Q: What does r2SCAN+U+rVV10 give for Mn(CO3)(O2) [P1]?
A: The electron mass within layers is 5.0 m_e, the electron density of states mass is 4.8 m_e, the effective density of conduction states at 300 K is 2.7e+20 per cm³, the distance to the next conduction band of its spin is 0.22 eV, the distance to the conduction bottom of the other spin is 2.94 eV and the hole mass is 2.4 m_e.